Computed values

compound & symmetry & case & method & remark & E$_{surf}$ [J/m^2] \\
\hline
Fe5Si & Cmmm & (010) surface, 5.9 Å film & HSE06 & doubtful: it includes the strain energy of another functional's geometry & 2.59 \\
Mo3IrPt2 & P2/m & (001) surface, 13.3 Å film & PBEsol & - & 2.63 \\
Cs$_{2}$PtH$_{4}$ (100) surface & P4$_{2}$/mnm, #136 & thickness t = 15.2 Å & PBEsol & - & 0.18 \\
Ta$_{2}$WCo$_{9}$ (0001) surface & P$\bar{3}$m1, #164 & thickness t = 12.4 Å & PET-OMat-S (machine-learned potential) & - & 2.40 \\
Ca$_{2}$PtAu (010) surface & P2$_{1}$/m, #11 & thickness t = 8.8 Å & r2SCAN & - & 0.91 \\
Sr3SSe2 & Immm & (010) surface, 9.2 Å film & HSE06 & - & 0.37 \\
IrCuO$_{4}$ (110) surface & I4$_{1}$md, #109 & thickness t = 6.6 Å & r2SCAN & - & 1.48 \\
AgCuO$_{2}$ (010) surface & P2$_{1}$/c, #14 & thickness t = 4.9 Å & PBEsol & - & 1.01 \\
gadolinium disilicate (010) surface & P2$_{1}$/c, #14 & thickness t = 16.5 Å & r2SCAN & - & 1.12 \\
Hf$_{2}$MoSi$_{2}$ (100) surface & P4/mbm, #127 & thickness t = 9.9 Å & r2SCAN & - & 2.71 \\
Sc3RuAl3Sn2 & P-62m & (10-10) surface, 18.0 Å film & HSE06 & doubtful: it includes the strain energy of another functional's geometry & 1.20 \\
RbLiWO4 & I-4 & (100) surface, 11.5 Å film & HSE06 & - & 0.23 \\
MgMnF$_{4}$ (110) surface & C2/c, #15 & thickness t = 9.2 Å & WC & doubtful: it includes the strain energy of another functional's geometry & 0.66 \\
Ta$_{3}$Mo$_{8}$ (001) surface & C2/m, #12 & thickness t = 11.9 Å & PBEsol & - & 3.55 \\
Nb$_{2}$Cu (101) surface & I4/mcm, #140 & thickness t = 7.6 Å & r2SCAN+SOC & doubtful: it includes the strain energy of another functional's geometry & 2.43 \\
CrTiHfN$_{3}$ (11$\bar{2}$0) surface & P3m1, #156 & thickness t = 9.2 Å & r2SCAN & not the ground state; doubtful: it includes the strain energy of another functional's geometry & 2.63 \\